[HSE06] ScAl2(10-10) surface in #194, 13.8 Å slab (remark: doubtful: it includes the strain energy of another functional's geometry): surface energy = 1.41 J/m²
[HISS] Sc3AgIn2(110) surface in #123, 7.1 Å slab (remark: doubtful): density of states within about 0.2 eV of the Fermi level = 0.538 states/eV per atom
[PBEsol] FePd5 in #65: bulk modulus = 201 GPa
[HSE06] B2 KF, O incorporated on the F sublattice, 1 of 16 replaced: calculated widest gap near the Fermi level = 4.303 eV, calculated gap between filled and empty levels = 2.518 eV, net spin moment of the cell = 1 μB, largest spin moment on one atom = 0.939 μB; vs observed: undoped KF (rocksalt, Fm-3m): band gap = 10.9 eV (80 K, direct, Γ15(3/2)-Γ1 interband threshold, optical absorption)
[HSE06] YNiSiN, film with its surfaces parallel to the (100) planes, ~7 Å thick, indexed on the ordered crystal's axes, outermost Ni replaced by Fe: magnetic moment = 0.25 μB per atom
[PBEsol] Mg3Cd5Si4 in P-43m: volume = 21.1 Å³ per atom
[MACE-MPA-0 (machine-learned potential)] TaTe4 in #66, Cr incorporated on the Ta sublattice, 1 of 8 replaced (remark: doubtful): substitution energy = 1.32 eV
[r2SCAN+rVV10] Pd2Ge in #157: density of states within about 0.4 eV of the Fermi level = 0.220 states/eV per atom